When polar orthorhombic (Pca21) ZrO2 with Gd on 6.25% of the cation sites and compensating vacancies on 1.56% of the O sites ((001) film at +1% biaxial strain, one quasi-random Zr30Gd2O63 cell, uniform polarization reversal with the polar and spacer layers swapping roles) is calculated with DFT (LDA) (remark: not checked against measurements), the polarization reversal barrier is 20.8 meV per formula unit, the energy of the polarization-reversed state with respect to the starting state, for a fixed dopant arrangement is 5.3 meV per formula unit and the half the switched polarization along c is 47.0 μC cm⁻². When Pca2₁ Hf0.5Zr0.5O2 with 12.5% Fe on cation sites, compensated by vacancies on 3.12% of O sites (no applied stress, one quasirandom Hf14Zr14Fe4O62 supercell, single-domain homogeneous reversal by way of the T phase (P4_2/nmc)) is calculated with HSE06 on r²SCAN+rVV10 geometries (remark: not checked against measurements), the polarization reversal barrier is 73.0 meV per formula unit.